{"compound": "Co_Zr in free-standing monolayer 1T-ZrSe2", "method": "rev-vdW-DF2", "stable charge state at midgap Fermi level [e]": -1}
{"compound": "polar Pca2₁ phase of ZrO2 with 6.25 cat.% Zn and 6.25 cat.% W", "system": "zero stress, single Zr28Zn2W2O64 SQS, homogeneous polarization switching via the tetragonal phase", "method": "r2SCAN+rVV10", "mean anion displacement relative to the cations [Å]": 0.549, "Z* of an anion averaged over its travel [e]": -1.99}
{"compound": "Ge", "space_group": "Fd-3m", "system": "ordered C-for-Ge substitution (1 per 16 Ge sites), cell formula Ge15C, SG F-43m, charge 0, shear plane (111), shear direction [11-2], other σij = 0", "method": "DFT-r2SCAN", "length of the most stretched Ge–Ge bond at 0% shear strain [Å]": 2.493, "length of the most stretched Ge–Ge bond at 1.4% shear strain [Å]": 2.497, "length of the most stretched Ge–Ge bond at 3.5% shear strain [Å]": 2.502, "length of the most stretched Ge–Ge bond at 7% shear strain [Å]": 2.512, "length of the most stretched Ge–Ge bond at 10.5% shear strain [Å]": 2.525, "length of the most stretched Ge–Ge bond at 14% shear strain [Å]": 2.541}
{"compound": "Si–N scission of a water-solvated silicon nitride cluster (Si(NH2)3-NH2) by H3PO4 in combination with the H3O⁺ cation", "system": "1 M pre-complexed etchant, +3 explicit H2O, associative route, alternative to the lowest route found", "method": "LC-ωPBE-D3(BJ)/SMD//B3LYP-D4", "remark": "this method missed its lab check; ωB97M-V's Si-N barriers are far below those from measured etch rates", "Gibbs energy of activation at 25 °C taken as the largest increase from the reactants or any preceding minimum [kJ mol⁻¹]": 71.5}
{"compound": "a-InGaZnO4 terminated by OH at an areal density of 6.9 nm⁻²", "system": "band of the antisymmetric deformation of CH3 bonded to C (2 modes per cell) at the reacting site before the step O-H* + O-ZnEt* → (O)2Zn* + C2H6 (earlier: ZnEt2 binds at O-H and loses Et as C2H6), cell area 1.2 nm²", "method": "DFT-PBEsol", "remark": "such values missed their lab check in r2SCAN+rVV10; one small patch, and a learned potential made the glass", "intensity-weighted average harmonic wavenumber [cm⁻¹]": 1424}
{"compound": "amorphous In-Ga-O with In:Ga = 1:2", "system": "metal with a share of the trapped electrons at an O vacancy (charge 0)", "method": "HSE06 ΔSCF on r2SCAN geometries", "remark": "not checked against measurements; a learned potential made the glass; some sites may ionize in a larger cell; some sites include a lasting rearrangement of the glass", "mean Ga 2p core-level binding-energy shift over 38 Ga sites (relative to the Ga mean in the defect-free film) [eV]": -0.40, "min. ΔBE(Ga 2p) (38 Ga sites, vs. mean Ga BE of the defect-free film) [eV]": -1.20, "highest gallium 2p binding-energy shift among the 38 sites occupied by gallium, with that element's mean in the defect-free film taken as zero [eV]": 0.16, "1σ spread of the Ga 2p core-level binding-energy shift over 38 sites where that atom is Ga [eV]": 0.28, "mean Ga 2p core-level binding-energy shift over the 32 sites bonded to 3 O (relative to the Ga mean in the defect-free film) [eV]": -0.40, "mean Ga 2p core-level binding-energy shift over the 6 sites bonded to 4 O (relative to the Ga mean in the defect-free film) [eV]": -0.41}
{"compound": "t-Hf0.5Zr0.5O2:Ag (P42/nmc) with 6.25% Ag on the cation sublattice and 4.69% charge-compensating V_O on the O sublattice", "system": "fully relaxed Hf15Zr15Ag2O61 supercell, one special quasi-random structure", "method": "HSE06 on r2SCAN+rVV10 geometries", "remark": "not checked against measurements; the tetragonal cell is distorted, and is tetragonal only on average", "highest occupied level relative to that of the polar Pca2_1 phase, aligned at the anions [eV]": -0.04, "CBM relative to the polar Pca21 phase's CBM, anion-aligned [eV]": 0.64}
{"compound": "OH⁻ cleavage TS of the Ga-N bond of the GaN cluster model Ga(OH)F(H2O)-NHGa(OH)2(H2O) in aqueous solution", "system": "3 further explicit waters, etchant at 1 mol/L, hydrolysis; at this point: Ga-N breaks", "method": "B3LYP-D4/C-PCM", "length of the Ga–N bond to the leaving group [Å]": 2.994, "imaginary frequency magnitude [cm⁻¹]": 112}
{"compound": "interstitial C at the Si-terminated NiSi2(111)/N-terminated TiN(111) coincidence interface", "system": "one solute atom per 0.88 nm², with TiN strained -2.8% and -2.8% to fit a 7:12 surface-cell match at 10.9° rotation", "method": "DFT-PBEsol", "remark": "not checked against measurements; an idealized interface, with no sites tried inside the TiN", "ΔE_seg for the preferred segregation site, vs an interstitial site in bulk NiSi2 (<0 = bound) [eV]": -2.42}
{"compound": "single W atom adsorbed on the Au(111) surface at a biaxial tensile strain of 1.5%", "method": "transition-state theory on r2SCAN+rVV10", "remark": "not checked against measurements; the adatom is metastable, as it's lower once it enters or rearranges the surface; only a scale, as the barrier is under 3 kT", "single-path hopping rate in the most favourable direction at 100 °C [s⁻¹]": 1.4e+11, "single-path hopping rate in the most favourable direction at 250 °C [s⁻¹]": 3.1e+11, "single-path hopping rate in the most favourable direction at 400 °C [s⁻¹]": 4.8e+11}
{"compound": "baddeleyite-type HfO2", "system": "complex formed by a lutetium substitutional on hafnium and a titanium substitutional on hafnium (Lu_Hf–Ti_Hf), charge +1, spin 1, about C1 symmetry, nucleus: Ti with 7 O at 1.82 to 2.22 Å, part of the defect, 2.08 Å from the atom with the most spin", "method": "DD-PBE0 on HSE06 geometries", "remark": "transition-metal guests' couplings missed their lab check; the orbital term is left out, and may be large", "⁴⁷Ti anisotropic hyperfine coupling b (A∥ = a + 2b) [MHz]": -0.12}
{"compound": "Y-doped InAs (F-43m, 5.6×10²⁰ cm⁻³, 3.12% of In sites substituted)", "system": "periodic impurity array (q = 0), undoped r2SCAN+rVV10 latt. params., w/o SOC", "method": "DFT-r2SCAN", "remark": "not checked against measurements", "impurity scattering potential for electrons (rms matrix element times cell volume) at q = 0.90 Å⁻¹ and 1.27 eV from the conduction band edge [eV Å³]": 110}
{"compound": "C_O near the a-SiO2/a-InGaZnO4 interface", "system": "a-InGaZnO4 side of interface 1, d = 1.7 Å", "method": "DFT-r2SCAN", "remark": "one site in one model; a metastable level in HSE06; the glass itself may hold the carrier; includes a wider rearrangement of the stack; the same calculation in HSE06 missed its lab check", "defect level (+3/+2) above EV of a-InGaZnO4 [eV]": 1.00}
{"compound": "zinc-blende InP", "system": "boron substitutional on phosphorus (B_P), defect conc. 1E20/cm³, zero charge, 2 unpaired e⁻", "method": "PBEsol (partly with r2SCAN force constants) + T-matrix and Boltzmann transport", "remark": "the same calculation in r2SCAN missed its lab check; leaves out scattering by the defect's spin or reorientation; rough, as its electronic state depends on the k-points; sensitive to a small gap between the defect's levels", "lattice thermal conductivity reduction at 300 K [%]": 59, "1/κ_defective − 1/κ_pristine at 300 K [m K/kW]": 28}
{"compound": "zircon-type ZrSiO4", "system": "complex formed by a phosphorus substitutional on silicon and hydrogen in an interstitial position (P_Si–H_i), charge -1, spin 1/2, about C1 symmetry, nucleus: O with 1 Si at 1.61 Å and 2 Zr at 2.19 to 2.20 Å, 2.2 Å from the atom with the most spin", "method": "DD-PBE0 on HSE06 geometries", "remark": "this charge is never the stable one; the sign means little, as η is near 1", "¹⁷O nuclear quadrupole coupling e²Qq/h [MHz]": -2.85}
{"compound": "first intermediate in the aqueous cleavage of the Si-C bond of Si(OH)3-CH3 (a cluster model of a low-k organosilicate) by acid hydrolysis with H3O⁺", "system": "1 further explicit water, etchant at 1 mol/L, dissociative path; at this point: with the bond broken and nothing in its place", "method": "ωB97M-V/SMD//B3LYP-D4", "Wiberg bond index of the Si–C bond to the leaving group": 0.09, "IAO atomic charge at the Si centre [e]": 2.00, "partial charge on the leaving carbon from intrinsic atomic orbital analysis [e]": -0.64}
{"compound": "zinc-blende AlP", "space_group": "F-43m", "system": "boron substitutional on phosphorus (B_P), charge-neutral, N↑ − N↓ = 2", "method": "PBEsol (partly with r2SCAN force constants) + T-matrix and Boltzmann transport", "remark": "the same calculation in r2SCAN missed its lab check; leaves out scattering by the defect's spin or reorientation; rough, as its electronic state depends on the k-points", "defect density threshold for 10% suppression of κph at T = 300 K [cm⁻³]": 3.3e+18, "defect density threshold for 50% suppression of κph at T = 300 K [cm⁻³]": 6.2e+19}
{"compound": "an O vacancy near the interface of SiO2 on relaxed Si0.25Ge0.75(001)", "system": "0.1 Å into the Si0.25Ge0.75 from interface 1, total charge +1, reaction: Si-H-Si → Si-Si + H on a nearby anion", "method": "HISS + transition-state theory with a kT/h prefactor", "remark": "one path at one site in one model; the products have a lower arrangement; not checked against measurements", "log10 of the reverse-reaction rate per second with zero-point vibrational energy correction, 125 °C": -3.4, "log10 of the reverse-reaction rate per second with zero-point vibrational energy correction, 400 °C": 3.5}
{"compound": "(0001) surface of α-Al2O3, hydroxylated with 15.3 bridging OH per nm²", "system": "reaction O-H* + In(acac)3 → O-In(acac)2* + Hacac (first ligand exchange), 1.37 nm² supercell", "method": "RPBE//r2SCAN+rVV10", "remark": "r2SCAN+rVV10 missed its lab check on barriers; a higher saddle may lie on the way; crowded by its periodic images", "forward barrier from the adsorbed state [eV]": 1.48, "ETS relative to the separated reactants [eV]": 2.67, "E(TS) − E(adsorbed products) [eV]": 0.49}
{"compound": "silicon–hydrogen bond cleavage by the HF2⁻ ion in water for silicon modeled as a SiH(SiH3)F-H cluster", "system": "microsolvated by 3 extra waters, 1 mol/L etchant, associative route", "method": "ωB97M-V/SMD//B3LYP-D4", "remark": "this method missed its lab check", "ΔG of the reactant complex vs. separated reactants (25 °C) [kJ mol⁻¹]": 21.8, "free energy of the adduct intermediate relative to the isolated reactants at 25 °C [kJ mol⁻¹]": 7.0, "Gibbs energy of the second transition state relative to the separated reactants (Si-O forms, Si-H breaks and H transfer, 25 °C) [kJ/mol]": 52.1, "G_rel of the product complex (25 °C, reference: infinitely separated reactants) [kJ mol⁻¹]": -95.2}
{"compound": "CdSe", "space_group": "F-43m", "system": "under [110] uniaxial tensile stress", "method": "DFT-r2SCAN", "remark": "this method missed its lab check", "tensile σ_ideal (first true-stress peak) [GPa]": 5.09, "theoretical strength as a fraction of the modulus of elasticity E": 0.117}
{"compound": "monoclinic ZrO2", "space_group": "P21/c", "system": "complex formed by a tantalum substitutional on zirconium and an yttrium substitutional on zirconium (Ta_Zr–Y_Zr), charge +1, spin 1/2, about C1 symmetry, nucleus: O with 3 Zr at 2.07 to 2.18 Å, 2.68 Å from the atom with the most spin", "method": "r2SCAN on HSE06 geometries", "¹⁷O nuclear quadrupole coupling e²Qq/h [MHz]": 1.12, "atomic spin population (Voronoi partitioning) [electrons]": 0.084}
{"compound": "HfSiO4", "space_group": "I41/amd", "system": "Y on Hf's site, charge 0, spin 1/2, about C1 symmetry, nucleus: Si with 4 O at 1.60 to 1.66 Å, 1.66 Å from the atom with the most spin", "method": "r2SCAN on HSE06 geometries", "remark": "the defect's images may have set the spin's place; the isotropic part lacks core polarization", "²⁹Si isotropic hyperfine coupling constant [MHz]": 22.4, "anisotropic HF interaction constant b for ²⁹Si (defined by A∥ = a + 2b) [MHz]": -0.60}
{"compound": "decomposition of CH3CH(CH3)OH* to CH3C(CH3)OH* + H* over Ru(0001) in the presence of coadsorbed cyclopentadienyl (Cp) at 1.9 nm⁻²", "system": "surface cell area 1.59 nm²", "method": "optB88-vdW//rev-vdW-DF2", "remark": "the same calculation in rev-vdW-DF2 missed its lab check on clean surfaces' barriers; the clean surface's cell may differ in width", "transition-state energy relative to that on the clean surface, both referenced to the gas phase [eV]": 0.31}
{"compound": "amorphous-phase GeO2", "system": "one N2 molecule, at one cell's bottleneck, in a ring of 11 Ge and 11 O atoms, centred 1.72 Å from the nearest atom of the undisturbed glass, closest contact N to O 2.57 Å", "method": "r2SCAN+rVV10", "remark": "not checked against measurements; a learned potential made the glass; the top is approximate, as no saddle converged", "bottleneck energy of the easiest permeation path through the glass, relative to the permeant in vacuum [eV]": 1.25, "diffusion energy barrier ΔE_diff (top of the easiest pathway through the glass, with the lowest-energy site as zero) [eV]": 1.51, "ZPE correction to the permeation barrier [eV]": 0.05}
{"compound": "4H-SiC", "system": "complex formed by a beryllium substitutional on silicon and a fluorine substitutional on carbon (Be_Si–F_C), 4H polytype, charge -1, on the C site with 4 Si at 1.89 Å and the Si site with 4 C at 1.89 to 1.90 Å, atom: F with 1 Si at 1.67 Å and 1 Be at 1.93 Å, part of the defect", "method": "HSE06 ΔSCF on r2SCAN geometries", "remark": "such values missed their lab check, which had only other elements", "F 1s core-level shift with respect to F_C in the +1 charge state [eV]": -1.83}
{"compound": "polar orthorhombic Hf0.5Zr0.5O2 (space group Pca2₁)", "system": "(011) film, -3% biaxial strain, Hf16Zr16O64 SQS cell, homogeneous polarization switching via Pbcm with O crossing the cation planes", "method": "r2SCAN+rVV10", "remark": "not checked against measurements", "activation barrier for ferroelectric switching [meV per formula unit]": 126.9, "½ΔP on switching, c-axis component [μC cm⁻²]": 65.1, "spontaneous polarization in the film thickness direction [μC cm⁻²]": 47.4}
{"compound": "wz-AlN:In,Gd with 8.33% In and 8.33% Gd as percentages of all cation sites", "system": "fully relaxed Al40In4Gd4N48 supercell, one special quasi-random structure", "method": "DFT-PBEsol", "remark": "the same calculation in r2SCAN+rVV10 missed its lab check", "optical dielectric constant normal to the c-axis": 5.16, "electronic dielectric constant along [0001]": 5.34}
{"compound": "alpha-quartz SiO2", "system": "complex formed by a sulfur substitutional on oxygen and an oxygen self-interstitial (S_O–O_i), charge +1, spin 1/2, about C1 symmetry, nucleus: Si with 3 O at 1.57 to 1.59 Å and 1 S at 2.17 Å, 2.17 Å from the atom with the most spin", "method": "DD-PBE0 on HSE06 geometries", "remark": "the isotropic part lacks core polarization", "²⁹Si isotropic hyperfine coupling constant [MHz]": 18.8, "anisotropic HF interaction constant b for ²⁹Si (defined by A∥ = a + 2b) [MHz]": 0.55}
{"compound": "Mo", "space_group": "Im-3m", "system": "cleavage along a (100) plane doped with Zr at Mo sites, Zr in the uncleaved crystal, Zr areal density 2.52 nm⁻², i.e. 1 per 4 primitive 2D cells, uncharged cell, interlayer spacing 1.58 Å at the cut", "method": "DFT-r2SCAN", "remark": "r2SCAN probably overstates the clean faces' magnetism", "partial charge on zirconium from Bader analysis [e]": 1.17, "closest Zr-Mo contact [Å]": 2.777, "sheet-normal dilatation [Å]": 0.07}
{"compound": "N on O's site near the interface of amorphous Al2O3 on amorphous In3GaZn2O8", "system": "0.2 Å into the amorphous Al2O3 from interface 1, at a site bonded to 3 Al", "method": "DFT-HSE06", "remark": "one site in one model; this method missed its lab check", "defect level (+1/-1) above EV of a-In3GaZn2O8 [eV]": 1.53, "depth of the (+1/-1) defect level below the conduction band edge of amorphous In3GaZn2O8 [eV]": 0.73, "defect level (+1/-1) above EV of a-Al2O3 [eV]": 1.37, "depth of the (+1/-1) defect level below the conduction band edge of amorphous Al2O3 [eV]": 4.07}
{"compound": "diamond (C)", "system": "substitutional nickel (Ni_C), charge 0, spin 1, about C3v symmetry, nucleus: C with 4 C at 1.52 to 1.55 Å, 2.47 Å from the atom with the most spin, mean of 3 alike", "method": "DD-PBE0 on HSE06 geometries", "isotropic ¹³C hyperfine coupling constant [MHz]": -5.95, "dipolar ¹³C hyperfine coupling constant T (A∥ = a_iso + 2T) [MHz]": 0.62, "atomic spin population (Voronoi partitioning) [electrons]": -0.003}